Crystal  Symmetry  System  Theory  Remark  Result
Ru(0001), with a quarter layer of O in hcp hollows (2×2)  -  surface O atom (bonded to 3 Ru, and to Hf of the adsorbate; 0.1 Å above the adsorbate-free surface's top heavy atom) beside intact adsorbed HfCp(NMe2)3, coverage 0.99 per nm²  r²SCAN+rVV10  -  shortest bond length O-Ru 2.04 Å; longest bond length O-Ru 2.11 Å; bond length O-Hf (to the adsorbate) 2.16 Å
the reaction CH3NHCH2* → CH3NHCH* + H* on Ir(111)  -  -  r²SCAN+rVV10//rev-vdW-DF2  not checked against measurements  reaction energy (each species adsorbed separately) -0.25 eV
an isolated pair of neutral He and N atoms  -  lowest electronic state found, head-on collision, by centre-of-mass energy  scalar-relativistic MP2  not checked against measurements  distance of closest approach (at 1000 eV) 0.1141 Å; distance of closest approach (at 3000 eV) 0.0506 Å
a-Al₂O₃ functionalized with OH at 7.2 groups/nm²  -  surface Al atom (bonded to 5 O, and to O of the adsorbate; 2.0 Å below the adsorbate-free surface's top heavy atom) beside intact adsorbed SiMe3(OH), adsorbed at a surface density of 0.90 × 10¹⁴ per cm²  r²SCAN ΔSCF on r²SCAN+rVV10 geometries  its lab check passed, but had no case like this; one small patch, and a learned potential made the glass; the surface is metastable, as it has a lower form  core-level Al 2p3/2 binding-energy shift (relative to the substrate's own line) 0.79 eV; initial-state part of the Al 2p3/2 shift (relative to the substrate's own line) 0.66 eV; final-state (screening) part of the Al 2p3/2 shift (relative to the substrate's own line) 0.13 eV
interstitial H in a stack of amorphous SiO₂ sandwiched between Ru(0001) electrodes, with an excess of 1.1 O per nm²  -  6.2 Å from the outermost electrode plane at interface 1, in a-SiO₂, 10.5×10¹³ cm⁻²  LAK  one site in one model; the defect moves or rebonds away from this site  number of Bader electrons that the electrode gains from the defect -0.63; Bader charge of the H atom -0.72 e
slab model of the tetragonal Hf₀.₅Zr₀.₅O₂ (101) surface (P42/nmc, free-standing, 6 cation layers)  -  indexed on a 3.6 × 3.6 × 5.2 Å cell, Hf and Zr in alternate planes, bare, doped with 1 Ti for Hf per 45 Å² cell, dopants in the outermost cation layer  PBEsol on r²SCAN+rVV10 geometries  the same calculation in r2SCAN+rVV10 missed its lab check; the doped film is only metastable  segregation energy from the film's middle (negative if favorable) 0.023 eV per Ti
wurtzite AlN alloyed with Mg and Si at 12.5% and 12.5% of the cation sites, respectively  -  0 GPa, Al₃₆Mg₆Si₆N₄₈ quasirandom supercell, single configuration  HSE06 hybrid DFT  -  longitudinal sound speed along c at open circuit 10.79 km/s
formation of [RuF(OH)₃(H₂O)₂] and H₂O from [Ru(OH)₄(H₂O)₂] and HF in aqueous solution  -  -  ωB97M-V/C-PCM//B3LYP-D4 with no outer waters  not checked against measurements, and ωB97M-V/SMD's mean absolute error on binding constants is 8.1 log units  log10 of the equilibrium constant at 25 °C 7.4
tantalum(III) nitride  P-62m  diffusion of interstitial oxygen, kick-out path with O replacing lattice N, fastest axis [001], H₂O and H₂ partial pressures of 1 bar each, dilute limit, compound formation neglected  r²SCAN + harmonic transition-state theory  not checked against measurements; a lower path may have been missed  log10 of the permeability in atoms/(m s) (100 °C) -45.9; log10 of the permeability in atoms/(m s) (400 °C) -16.1; log10 of the permeability in atoms/(m s) (800 °C) -2.2
M-phase (P21/c) ZrO₂ (100) film with 6 layers of metal ions and vacuum on both sides  -  with 1 adsorbed HCl per face in a 28 Å² surface unit cell  r²SCAN on r²SCAN+rVV10 geometries  not checked against measurements; sensitive to the arrangement of H  magnitude of the difference between its faces' vacuum levels 0.00 eV
monoclinic hafnium(IV) oxide  P2₁/c  diffusion of interstitial iron, path: the lowest for long-range travel, charge +3  HSE06 hybrid DFT  a change of spin could lower the barrier; not checked against measurements  migration barrier 3.32 eV
monoclinic (P21/c) HfO2 with Si on 6.25% of the cation sites  -  clamped to the polar phase's (001) plane at +1% biaxial strain, in its own lowest orientation, one quasi-random Hf30Si2O64 cell  DFT-LDA  not checked against measurements  shortest edge of the pseudocubic cell 4.998 Å; middle edge of the pseudocubic cell 5.087 Å; longest edge of the pseudocubic cell 5.259 Å
gas-phase reaction Al(OEt)3 + H2O → Al(OH)(OEt)2 + EtOH  -  -  transition-state theory on ωB97M(2)//PBE0-D3(BJ)  not checked against measurements; the saddle lies below the separated products; the reactants first form a complex; the barrier from the reactants' complex may be much higher  log10 of the rate per molecule in s⁻¹ under 100 Pa of the co-reactant (400 °C) 6.3
clean tungsten (110) surface  -  reaction Hf(MeCp)2Me(OMe) → C14H19HfO* + H* (by C-H scission; Hf(MeCp)2Me(OMe) = methoxo(methyl)bis(methylcyclopentadienyl)hafnium) at a full inhibitor layer of 3-hexyne (bound by hexyne → C6H9* + ½ H2; 3.4 per nm²), simulation cell cross-section 1.48 nm²  optB88-vdW//r²SCAN+rVV10  not checked against measurements  transition-state energy (relative to the separated reactants) 1.16 eV; activation barrier (from the adsorbed state) 2.08 eV; shift of the transition-state energy by the inhibitor (inhibited less uninhibited surface, each at its best site) 3.40 eV
antiparallel bilayer of WSe2 sliding from AbA BaB to AbA CbC stacking  -  atomic planes listed from the bottom, A/B/C for anions and a/b/c for cations  DFT-LDA  not checked against measurements; the LDA lacks long-range dispersion  interlayer binding energy (in AbA BaB stacking) 13.55 meV/Å²
amorphous indium gallium zinc oxide with an atomic ratio of In:Ga:Zn = 4:2:3  -  O atom (bonded to 2 In and 1 Ga; 2.53 Å from the defect) at interstitial H (charge -1; as H on metal; nearest metals In at 1.8 Å, In at 2.2 Å, Zn at 2.4 Å, In at 2.5 Å and In at 3.1 Å)  HSE06 on r²SCAN geometries  such values missed their lab check; a learned potential made the glass; usually not the lowest form at this charge  quadrupole coupling C_Q of ¹⁷O 5.34 MHz
bare Cu(111)  -  RuO4 adsorbed on a full inhibitor layer of 1-hexyne (bound by BuCCH → C6H9* + ½ H2; 6.1 per nm²), less one molecule per cell,, 1.48 nm² cell  optB88-vdW//r²SCAN+rVV10  not checked against measurements; the inhibitors move aside, over an unknown barrier  molecular adsorption energy (negative if bound) -2.88 eV
SnF₄(001) surface  -  reaction Sn* + 4 F* + 4 Al(CH3)3(g) → Sn vacancy + Sn(CH3)4(g) + 4 AlF(CH3)2(g) at a top Sn atom (originally bonded to 6 F), 1.65 nm^2 surface supercell  RPBE//r²SCAN+rVV10  r2SCAN+rVV10 missed its lab check on which materials etch  overall reaction energy per atom removed -3.61 eV
the transition state of the gas-phase reaction MoO2Br2 + SiF(OSiH3)3 → MoO(OSi(OSiH3)3)Br2F  -  singlet path; second reactant: a molecular model of a fluoride; surface modeled: silica  ωB97X-D3(BJ)  -  magnitude of the imaginary frequency 88 cm-1; total Hirshfeld charge on the first reactant's atoms 0.21 e
the gas-phase silylation Ta(CH3)3Cl2 + SiH4 → Ta(SiH3)(CH3)3Cl + HCl  -  -  PW6B95-D3(BJ)//ωB97X-D3(BJ)  not checked against measurements  reaction enthalpy at 298 K 178.0 kJ/mol
a-InGaZnO₄ functionalized with OH at 6.9 groups/nm²  -  surface Ga atom (bonded to 4 O; 4.7 Å below the adsorbate-free surface's top heavy atom) beside intact adsorbed TaCl5, adsorbed at a surface density of 0.86 × 10¹⁴ per cm²  r²SCAN ΔSCF on r²SCAN+rVV10 geometries  its lab check passed, but had no case like this; one small patch, and a learned potential made the glass; the surface is metastable, as it has a lower form; its calibration, in a metal, may not carry over; at best metastable, as a reacted form is lower; a bond of the surface opens  core-level Ga 2p3/2 binding energy (from the vacuum level of the adsorbate-free surface, calibrated to one measured line) 1121.57 eV
elemental rhodium  Fm-3m  suspended (110)-oriented film, 2.29 nm in thickness,, 17 atomic layers thick, [1-10] transport direction, T = 300 K  PBEsol + non-self-consistent spin-orbit coupling on rescaled r²SCAN geometries  not checked against measurements; functionals differ widely on its moments  ballistic conductance per width 48.2 G₀/nm; ballistic conductance per cross-sectional area 1.64 ×10¹⁵ S/m²; ratio to the bulk's ballistic conductance per area 0.720; ratio to the bulk's conductivity (at the same constant relaxation time) 0.547
moly disilicide  I4/mmm  C11b phase, pure shear stress on the (011) plane in the [100] direction  r2SCAN meta-GGA  -  stiffness of the softest long-wavelength acoustic wave (at 10.5% shear strain) 123.6 GPa; stiffness of the softest long-wavelength acoustic wave (at 14% shear strain) 105.0 GPa
α-cristobalite SiO2(101) with 4.9 single silanols per nm²  -  band of the antisymmetric Si-O stretch of O bonded to two Si (mixed with the rock of CH3 bonded to N; one mode per cell) at the reacting site after the step O-H* + SiMe2(NMe2)2 → O-SiMe(NMe2)2* + CH4, 1.6 nm² cell  DFT (PBEsol)  the product may have lower forms  mean length of the stretching bonds 1.628 Å
5L MoSe₂ (AbA/BcB/AbA/BcB/AbA)  -  atomic planes listed from the bottom, A/B/C for anions and a/b/c for cations  rev-vdW-DF2  not checked against measurements  spacing between the facing atomic planes of layers 1 and 2 (from the bottom) 3.153 Å; spacing between the facing atomic planes of layers 2 and 3 (from the bottom) 3.154 Å; spacing between the facing atomic planes of layers 3 and 4 (from the bottom) 3.154 Å; spacing between the facing atomic planes of layers 4 and 5 (from the bottom) 3.153 Å
Σ21 (111) twist grain boundary in diamond-cubic Ge  -  -  DFT (PBEsol)  not checked against measurements  grain boundary energy 0.458 J/m²
Si-substituted ZrO₂ with the tetragonal P42/nmc structure and an Si cation fraction of 6.25%  -  on a (111) polar-phase template at -2% epitaxial strain, in its own energetically favored orientation, one Zr₃₀Si₂O₆₄ quasirandom configuration  r²SCAN+rVV10  -  volume per cation site 33.39 Å³; mean in-plane stress (positive if tensile) -1.3 GPa
the reaction Al(CH3)2(Cp)* → Al(CH3)(Cp)* + CH3* on Al/Rh-terminated RhAl(110)  -  -  harmonic transition-state theory on RPBE//rev-vdW-DF2  -  log10 of the forward rate constant in s⁻¹ (200 °C) 11.3; log10 of the forward rate constant in s⁻¹ (300 °C) 11.6; log10 of the forward rate constant in s⁻¹ (400 °C) 11.8; log10 of the backward rate constant in s⁻¹ (300 °C, per site at unit coverages) 8.9; log10 of the reaction probability per collision from the gas (300 °C) -4.6
gaseous IrO2Cl  -  name: chlorodioxoiridium  ωB97X-D3(BJ)  -  Hirshfeld charge on the Ir atom 0.54 e; Hirshfeld charge on each O atom -0.21 e; Hirshfeld charge on the Cl atom -0.12 e
Al(CH₃CH(CH₂)CH₃)I2* → AlI₂* + CH₃CH(CH₂)CH₃* on the Al-terminated γ-TiAl(110) surface  -  -  optB88-vdW//rev-vdW-DF2  this method puts whole depositions too far uphill  reaction energy (each species adsorbed separately) 0.14 eV
SiH3(NMe2) adsorbed on TiN(111), with a full layer of O in the places of the next N  -  associative (non-dissociative) adsorption at 1.08 nm⁻²  r²SCAN+rVV10  not checked against measurements; an idealized termination; a bond of the surface opens  adsorption energy (negative if bound) -0.97 eV
the aqueous cleavage of the Si-F bond of Si(SiH3)3-F (a cluster model of silicon after a halogen's etch) by OH⁻  -  6 further explicit waters, etchant at 1 mol/L, associative path  LC-ωPBE-D3(BJ)/SMD//B3LYP-D4  this method missed its lab check  Gibbs energy of the reactant complex relative to the separated reactants (25 °C) 23.0 kJ/mol; Gibbs energy of the intermediate relative to the separated reactants (adduct, 25 °C) -11.5 kJ/mol; Gibbs energy of the second transition state relative to the separated reactants (Si-F breaks, 25 °C) -10.5 kJ/mol; Gibbs energy of the product complex relative to the separated reactants (25 °C) -34.1 kJ/mol